First-principles data

4H-SiC in P63mc, nearest-neighbor F_C–Sc_Si pair, 4H polytype, Si(h) and C(k) sites, q = -1, S = 1/2, symmetry ~Cs; HSE; net spin on all the C atoms 0.20 electrons; net spin on all the F atoms 0.05 electrons; net spin on all the Sc atoms 0.21 electrons; net spin on all the Si atoms 0.53 electrons